Crystal, Case, Theory, Remark, Molecular adsorption energy (negative if bound) [eV]
"chlorinated monoclinic HfO2(-111), with 2.3 terminal Cl and 6.9 bridging Cl per nm²", "tetrakis(tert-butoxo)hafnium adsorbed, 1.31 nm² cell", HSE06-D3(BJ)//r2SCAN+rVV10, not checked against measurements; includes the strain of a crowded layer, -1.20
"Cu (111), bare", "bis(cyclopentadienyl)nickel adsorbed on a full inhibitor layer of aniline (bound by aniline → C6H6N* + ½ H2; 5.4 per nm²), 1.48 nm² cell", rev-vdW-DF2//r2SCAN+rVV10, not checked against measurements, -0.37